First-principles data

With DFT (r2SCAN), we obtain for the (415̄2) twin boundary in hexagonal close-packed ruthenium a closest Ru-Ru approach of 2.27 Å.